Mg2Cd3Se3Te2 (R3m, no. 160) by r2SCAN+D3(BJ) → reciprocal of the direction-averaged inverse hole effective mass 0.350 mₑ
InSnPS6 (R3) by LAK → reciprocal of the direction-averaged inverse hole effective mass 0.744 mₑ
beta-cristobalite SiO2 (I-42d), +6.75% shear strain between [100] and [001] by DFT-HSE06 (remark: doubtful) → reciprocal of the direction-averaged inverse hole effective mass 1.771 mₑ
Cd3STe2 (Imm2), on the lattice of Hg3STe2 by EV93 → reciprocal of the direction-averaged inverse hole effective mass 0.282 mₑ
BiInF6 (P-3, no. 147) by DFT-PBEsol → reciprocal of the direction-averaged inverse hole effective mass 2.353 mₑ, ΔE vs. R-3 order 5.569 meV/atom
Rb2PbSn2Se4 (C2/m, no. 12) by DFT-PBEsol (remark: doubtful) → reciprocal of the direction-averaged inverse hole effective mass 0.301 mₑ
FrCsAu6Se4 (C2/m, no. 12), under biaxial strain of +1.6% in the (010) plane by DFT-PBEsol → reciprocal of the direction-averaged inverse hole effective mass 0.421 mₑ, elastic strain energy 0.870 meV/atom, average in-plane stress (σ_xx + σ_yy)/2 (tensile > 0) 0.299 GPa
C4H5IN2O (P-1, no. 2), under an applied pressure of 8 GPa by r2SCAN+D3(BJ) → reciprocal of the direction-averaged inverse hole effective mass 2.554 mₑ